Simulation summary

Ta_Zr in a-ZrB2, mean over sites
functional: PBEsol on r2SCAN geometries
remark: not checked against measurements; a learned potential made the glass; sites were chosen for an easy hop of the host's atom
barrier to jump into a neighbouring Zr vacancy: 2.21 eV

bare anatase TiO2(101), C atom (bonded to 3 H and S) of intact adsorbed MeSH, coverage 0.86 per nm²
functional: r2SCAN+rVV10
d(C–H): 1.09 Å
d(C–S): 1.81 Å
height relative to the topmost heavy atom of the surface before adsorption: 2.3 Å

Li-V co-doped wurtzite AlN with 8.33% Li and 8.33% V on the cation sites, stress-free, one quasi-random Al40Li4V4N48 cell, lowest unconstrained path found for polarization reversal in 48 formula units
functional: HSE06 on r2SCAN+rVV10 geometries
remark: a structure wasn't relaxed in its final electronic state; a structure has almost no gap, so the k-mesh may be too coarse; an electronic state is unsure
calculated bandgap energy (at the transition state): 0.62 eV

one Na atom on free-standing single-layer 1H-MoS2 with 2 S vacancies at nearest separation across the two faces, at +6% (tensile) biaxial strain, where it lands
functional: r2SCAN+rVV10
remark: this method missed its lab check
perpendicular distance from the mid-plane of the sheet: 2.75 Å

Ge(111), with one H on each top Ge atom, ordered monolayer of the alkyne C12H5F17 (Ge-H* + R-C≡CH → Ge-CH=CHR*, R = 1H,1H,2H,2H-perfluorodecyl), 2.89 molecules per nm², 2 per cell
functional: BEEF-vdW on rev-vdW-DF2 geometries
remark: this kind of calculation missed its lab check; such changes were mostly too negative
ΔWF upon coating (vacuum-level offset, band bending not included): 0.93 eV

Si–O bond cleavage in Si(OH)3-OSi(OH)3 (a cluster model of SiO2) by HF in aqueous solution, 1 further explicit water, etchant at 1 mol/L, associative path
functional: ωB97M-V/SMD//B3LYP-D4
remark: this method missed its lab check; the change with temperature is unreliable
Gibbs energy of activation at 80 °C taken as the largest increase from the reactants or any preceding minimum: 76.0 kJ mol⁻¹
decadic logarithm of the Eyring–Polanyi rate per bond in s⁻¹ at 80 °C with etchant at 1 mol dm⁻³: 1.6

orthorhombic (Pca2_1) Hf0.5Zr0.5O2(001) ferroelectric capacitor with Ti-terminated TiN(111) electrodes at zero bias, 8 cation planes thick, ordered alloy, rock-salt TiN strained to fit the film, abrupt single-domain model, polarization counted from cubic fluorite, with Hf in place of all the outermost cations at its top interface, polarized toward the top interface
functional: r2SCAN+rVV10
remark: not checked against measurements
through-thickness electric field in the film (positive along P, negative against it): 0.5 MV/cm

adsorbate-free α-quartz SiO2(0001) terminated by siloxane bridges, etch step (*O)2SiF2 + HF(g) + HF(g) → (*O)SiF3 + *OH + HF(g) (HF breaking the Si-O back bond, with a second HF as the proton's relay; once the site has reacted with 2 HF), 1.44 nm² cell
functional: RPBE//r2SCAN+rVV10
remark: not checked against measurements; a better way to the gas may need less
E_des of the gaseous product: 0.09 eV

clean Al(111) surface, surface Al atom (bonded to 3 Al, and to 3 F of the adsorbate; 1.2 Å above the adsorbate-free surface's top heavy atom) beside the adsorbed product of the step WF5* → WF4* + F* (earlier: WF6 dissociates at its bond to F), coverage 0.91 per nm²
functional: r2SCAN+rVV10
remark: not fully relaxed in its magnetic state; may be in another magnetic state; the product may have lower forms
shortest Al-Al bond distance: 2.76 Å
maximum Al–Al bond length: 2.91 Å
shortest Al–F_ads bond distance: 1.79 Å
Al-F bond length to adsorbate (max): 1.82 Å

bilayer of H-MoSeTe (Te-Mo-Se from the bottom) on H-MoSeTe (Se-Mo-Te from the bottom) in AbA CbC stacking, sites lettered from the bottom, anions in capitals
functional: rev-vdW-DF2
remark: not checked against measurements
rigid-layer shear mode frequency: 7.3 1/cm
interlayer breathing mode frequency in the rigid-layer approximation: 23.6 1/cm

interstitial C near the interface of nitrided SiO2 on the polar faces of 4H-SiC, 1.2 Å into the amorphous SiO2 from interface 1, the Si face, (0001), of 4H-SiC against nitrided SiO2, bonded to 1 C + 1 H at charge +2, bonded to 1 C + 1 H + 2 Si at charge -2
functional: HSE06
remark: one site in one model; the defect moves or rebonds away from this site
net spin magnetic moment in charge state 0: 0.00 Bohr magnetons
closest-neighbor bond length of the C atom, to H, charge state 0: 1.088 Å
partial charge of the carbon atom from intrinsic atomic orbitals, charge state 0: -0.36 e

4H-silicon carbide in P6_3mc, No. 186, Au_i, 4H polytype, charge 0, spin 1/2, about C1 symmetry, nucleus: Au with 3 C at 1.98 to 2.41 Å and 4 Si at 2.15 to 2.58 Å, part of the defect, 2.15 Å from the atom with the most spin
functional: r2SCAN on HSE06 geometries
remark: this charge is never the stable one
spin density integrated over the atom's Voronoi cell: 0.005 electrons

Si2N2O in Cmc21, O on N's site, net spin 0 μB at charge -1 and 1 μB at charge -2, in a metastable form at charge -1
functional: HISS
remark: one charge is never the lowest (negative U); from an extrapolated curve; such barriers missed their lab check, and real ones can be far lower
Marcus barrier for electron capture in charge state -1: 0.20 eV
Eb (Marcus), hole capture, q = -2: 2.46 eV

gaseous NbF5(NMe3), name: pentafluoro(trimethylamine)niobium
functional: binary-encounter-Bethe (BEB) theory on G0W0 levels//ωB97X-D3(BJ)
remark: not checked against measurements
kiz (Maxwellian, Te = 2 eV): 1.1e-16 m³/s
kiz (Maxwellian, Te = 3 eV): 1.5e-15 m³/s
kiz (Maxwellian, Te = 5 eV): 1.4e-14 m³/s
kiz (Maxwellian, Te = 10 eV): 1e-13 m³/s

Al3Ni2 in P-3m1, No. 164, La diffusion by exchange with a vacancy, on Al's site, paired with a vacancy of Al
functional: optB86b-vdW on r2SCAN geometries
remark: the same calculation in r2SCAN missed its lab check
activation energy for diffusion with a frozen-in vacancy concentration: -0.26 eV

hydroxylated bixbyite In2O3(111) with 3.4×10¹⁴ cm⁻² bridging OH groups, reaction O-H* + InMe2(dmp) → O-InMe(dmp)* + CH4 (first ligand exchange; dmp = 3-dimethylaminopropyl), 1.78 nm² cell
functional: transition-state theory on HSE06-D3(BJ)//r2SCAN+rVV10
remark: r2SCAN+rVV10 missed its lab check on barriers; a higher saddle may lie on the way
log10(k/s⁻¹) from the adsorbed state at 100 °C: 2.4
log10(k/s⁻¹) from the adsorbed state at 200 °C: 4.5
log10(k/s⁻¹) from the adsorbed state at 300 °C: 5.9
log10(k/s⁻¹) from the adsorbed state at 400 °C: 6.9